Simulation summary

SiO2 on Si0.5Ge0.5(001) strained to Si, O atom (bonded to 2 Si at 1.60 to 1.70 Å with an angle of 132°; 3.4 Å from the defect's centre; 1.7 Å into the Si0.5Ge0.5 from the interface) at interstitial H (charge -1; 3.3 Å into the Si0.5Ge0.5 from the interface) in a stack; DFT-HSE06 (remark: one small model of the interface; the alloy is an ordered stand-in); ground-state O partial charge from intrinsic atomic orbitals: -0.95 e